{"compound": "Ba4TeS3", "space_group": "Pm-3m", "method": "PW91", "remark": "doubtful: it includes the strain energy of another functional's geometry", "energy of mixing from BaS and BaTe in the Fm-3m structure [meV/atom]": 72.43}